Sc migration along the hcp Ru (11-22)[1-100] symmetric tilt GB by RPBE (remark: the same calculation in r2SCAN missed its lab check) => E_seg relative to the most stable bulk Ru site (negative = bound) -0.51 eV